First-principles data

rev-vdW-DF2 predicts that W(CH3)3(CH)* dissociation into W(CH3)2(CH)* and CH3* on W(110) has a W–C distance in the transition state, breaking bond of 2.98 Å, a magnitude of the TS imaginary frequency with the slab atoms held fixed of 162 cm⁻¹, a transition-state net Bader charge of the adsorbate of -1.38 e and a zero-point energy correction to the forward activation energy of -0.02 eV. rev-vdW-DF2 gives the elementary step W(CH2)* → W* + CH2* on the Si-terminated (112) surface of the tetragonal polymorph of WSi2 a W–C distance in the transition state, breaking bond of 2.37 Å, a magnitude of the TS imaginary frequency with the slab atoms held fixed of 312 cm⁻¹, a transition-state net Bader charge of the adsorbate of -0.74 e and a zero-point energy correction to the forward activation energy of -0.03 eV.